{"compound": "hydroxylated (101) face of α-cristobalite SiO₂ with 4.9 OH nm⁻² present as single silanols", "system": "band of the bend of OH bonded to Si (mixed with the Si-O stretch of OH bonded to Si; motion of the slab's own bonds; 2 modes per cell) at the reacting site before the step O-H* + SiMe3(OEt) → O-SiMe2(OEt)* + CH4, A_cell = 1.6 nm²", "method": "DFT-PBEsol", "remark": "not checked against measurements; rough, from few k-points", "infrared intensity (per cell, summed over both in-plane directions) [km/mol]": 190}
{"compound": "bare β-Si3N4(0001)", "system": "band of the torsion of CH3 bonded to N (mixed with the skeletal bend at Si bonded to three C and N; one mode per cell) at the reacting site after the step SiMe3(NMe2) → SiMe3* + NMe2*, 1.5 nm² cell", "method": "rev-vdW-DF2", "remark": "not checked against measurements; the product may have lower forms; less sure, as it couples to atoms that were held", "infrared intensity (per cell, field normal to the surface) [km/mol]": 1.8}
{"compound": "bare Ru(0001)", "system": "band of the rock of CH3 bonded to Pt (6 modes per cell) at the reacting site after the step Pt(MeCp)Me3 → C9H15Pt* + H* (Pt(MeCp)Me3 dissociates at a C-H bond of the ring's methyl), 1.0 nm² cell", "method": "rev-vdW-DF2", "remark": "not checked against measurements; the product may have lower forms", "infrared intensity (per cell, field normal to the surface) [km/mol]": 9.8}
{"compound": "Si(100)-(2×1):H with one H bonded to each Si of every dimer", "system": "band of the wag of BH2 bonded to B (mixed with the wag of H bonded to two B; torsion of BH2 bonded to B; one mode per cell) at the reacting site after the step Si-H* + B2H6 → Si-B2H5* + H2, A_cell = 1.2 nm²", "method": "rev-vdW-DF2", "remark": "not checked against measurements; the product may have lower forms", "infrared intensity (per cell, field normal to the surface) [km/mol]": 1.0}